First-principles data

## K4TlInCl6 [C2/m, #12]
DFT-r2SCAN results
remark: doubtful
m_e*: 1.09 m₀

## InGaS3 [Cmc21], sheet, 2 layers
rev-vdW-DF2 results
m_e*: 0.23 m₀

## Zn2BiSbN4 [Pmn21, #31]
mBJ results
m_e*: 0.66 m₀

## ordered WTe1.25S0.75 [Cm, #8]
DFT-HSE06 results
remark: doubtful
m_e*: 0.52 m₀